Computed values

We ran rSCAN on AlLiMg2Se4 (Cm) and found that its calculated direct band gap is 2.387 eV.
When Sn3S5Se (R3) is calculated with DFT-LDA (remark: without LO-TO splitting), the ω_max(Γ) is 328 cm-1.
We ran PET-OMat-S (machine-learned potential) on In5As3SO2 (Pmm2) (+1.6% uniaxial strain along [100]) and found that its minimum optical phonon frequency ω_min at the Γ point (imaginary modes negative) is 24.56 cm-1.
When AlGa2SbTe3 (Cm) (lattice fixed to that of Ga2AlAsTe3) is calculated with PBEsol0, the calculated bandgap is 1.46 eV.
We ran SCAN on GaCoGe (F-43m) and found that its E_form is -0.14 eV atom⁻¹.
We ran DFT-LDA on SnGeSi6 (Pmm2) ([010], [001] shear strain component = +1.5%) and found that its strain energy is 1.022 meV/atom and its τ_shear is 1.027 GPa.
When AgY2NaSe4 (P2/m) (uniaxial strain ∥ [010]: -3%) is calculated with r2SCAN meta-GGA, the strain energy is 6.163 meV/atom and the σ (uniaxial, tension positive) is -2.667 GPa.
We ran r2SCAN meta-GGA on Pb5Sn3Rh4 (P-43m) and found that its largest normal-mode wavenumber at the simulation cell's Brillouin-zone center is 154.9 cm-1.
We ran HSE06 hybrid DFT on ZrZn2O4 (Imma) and found that its lattice parameter along the a axis is 6.014 angstrom, its lattice parameter b is 6.321 angstrom, its unit-cell parameter c is 8.760 angstrom, its ρ is 5.704 g/cm3 and its mean nearest-neighbour (NN) spacing is 2.035 angstrom.
We ran DFT (PBEsol) on InAlCu2SeSTe2 (P1) and found that its isotropic aggregate VP is 4.183 km/s, its transverse elastic wave velocity in the polycrystal is 2.123 km/s and its Debye temperature from elastic wave velocities is 244.2 K.
When Ti3STe5 (P3m1) is calculated with BEEF-vdW, the density of states within about 0.2 eV of the Fermi energy is 0.513 states/eV per atom.
When Zr3BN (R32) is calculated with DFT (PBEsol), the minimum optical phonon frequency ω_min at the Γ point (imaginary modes negative) is 118.5 cm-1, the phonon-limited basal-plane resistivity at 300 K is 109.0 μΩ-cm, the c-axis ρe-ph at 300 K is 67.80 μΩ-cm, the electron-phonon coupling parameter is 0.512 and the electronic mean free path at T = 300 K is 2.678 nm.